r²SCAN ΔSCF on r²SCAN+rVV10 geometries run on hydroxylated monoclinic HfO₂ (1̄11) facet with 2.3 terminal OH and 2.3 μ-OH groups per nm², surface Hf atom (bonded to 6 O, and to O of the adsorbate; 1.6 Å below the adsorbate-free surface's top heavy atom; one of 2 alike) beside the adsorbed product of the step O-Ti(OiPr)3* + H2O → O-Ti(OH)(OiPr)2* + iPrOH (earlier: Ti(OiPr)4 binds at O-H and loses OiPr as iPrOH), at a coverage of 0.76/nm² (remark: its lab check passed, but had no case like this; its calibration, in a metal, may not carry over; the product may have lower forms; less sure for a transition metal in a compound) finished: Hf 4f7/2 binding energy (referenced to the vacuum level of the adsorbate-free surface, calibrated to one measured line) = 21.46 eV